First-principles data

| Crystal | Symmetry | Functional | Elastic constant C44 [GPa] | Poisson's ratio (Hill average) | Longitudinal speed of sound in a polycrystal [km/s] | Transverse speed of sound in a polycrystal [km/s] | Elastic Debye temperature [K] |
|---|---|---|---|---|---|---|---|
| Ba4Zr3SnO12 | P4/mmm | MACE-MPA-0 (machine-learned potential) | 76.96 | 0.256 | 6.433 | 3.686 | 491.6 |